Simulation summary

crystal	symmetry	system	functional	result
BaHgF4	R-3m	at 2 GPa	PET-OMat-S (machine-learned potential)	V/N 17.3 Å^3/atom
WReS4	P-6m2	at 1.5 GPa	PW91	DOS within ~0.2 eV of EF 0.585 states/eV per atom; near-EF spin polarization 4.87 %; largest local magnetic moment (spin contribution) 0.114 μ_B
CdZnTe2	P3m1	-	Stillinger-Weber (force field)	isotropic shear modulus μ (Hill approximation) 20.41 GPa; Hill Young's modulus EH 53.70 GPa; stiffness matrix element C11 83.23 GPa; stiffness matrix element C12 37.04 GPa; stiffness matrix element C13 30.79 GPa; stiffness matrix element C33 73.89 GPa
MoSe₂	-	ultrathin sheet	PBE	electron affinity χ 4.03 eV